formula & symmetry & case & theory & result \\
\hline
rock-salt MgSe & Fm-3m & -3% biaxial strain in the (001) plane, other dimensions held & PET-OMAD-S (machine-learned potential) & strain energy per atom 20.21 meV per atom; avg. in-plane stress (+ = tension) -5.820 GPa \\
Zr4AgGa & I422 & -2.4% uniaxial strain along [100] & MACE-MPA-0 (machine-learned potential) & strain energy per atom 0.951 meV per atom; uniaxial stress σ (positive in tension) -0.579 GPa \\
sodium lithium calcium phosphide Na2Li2CaP2 & R-3m & under uniaxial strain of -2.4% in the [1-100] direction, other dimensions fixed & GGA-PBEsol & strain energy per atom 3.311 meV per atom; uniaxial stress σ (positive in tension) -2.383 GPa \\
zinc-blende CdSe & - & -0.8% axial strain in the [111] direction & GGA-PBEsol & strain energy per atom 0.403 meV per atom; uniaxial stress σ (positive in tension) -0.465 GPa \\
orthorhombic tridymite (SiO2) & C2221 & -3% uniaxial strain along [001], other dimensions held & GGA-PBEsol & strain energy per atom 2.674 meV per atom; uniaxial stress σ (positive in tension) -1.927 GPa \\
aluminum tin selenide Al2SnSe & I-42d & biaxially strained by +3% in the (110) plane & r²SCAN+D3(BJ)-ATM & strain energy per atom 16.33 meV per atom; avg. in-plane stress (+ = tension) 3.156 GPa \\
cesium sodium iridium chloride Cs2NaIrCl6 & Fm-3m & +0.8% axial strain in the [110] direction & GGA-PBEsol & strain energy per atom 0.162 meV per atom; uniaxial stress σ (positive in tension) 0.243 GPa \\
Zn5CdS4Se2 & P3m1 & shear strain of +2.25% between the [11-20] and [1-100] directions & WC & strain energy per atom 0.821 meV per atom; σ_shear 0.541 GPa \\
InAlSi2S6 & Cm & +2.4% axial strain in the [100] direction & MACE-MPA-0+D3(BJ) (machine-learned potential) & strain energy per atom 1.263 meV per atom; uniaxial stress σ (positive in tension) 0.715 GPa \\
MoO3 & P63 & +2.4% biaxial strain in the (10-10) plane & r²SCAN & strain energy per atom 7.771 meV per atom; avg. in-plane stress (+ = tension) 4.050 GPa \\
strontium osmium oxide SrOs2O6 & P-31m & biaxially strained by +0.5% in the (0001) plane & GGA-PBEsol & strain energy per atom 0.595 meV per atom; avg. in-plane stress (+ = tension) 1.377 GPa \\
AgSn2 & Fm-3m & +0.8% biaxial strain in the (111) plane & MS-B86bl & strain energy per atom 1.436 meV per atom; avg. in-plane stress (+ = tension) 0.124 GPa \\